Computed values

Cs2MoOF5 in I4mm, -1.2% biaxial strain in the (001) plane
functional: PBEsol0
remark: without LO-TO splitting
highest phonon wavenumber at q = 0 (without LO–TO splitting): 997 cm-1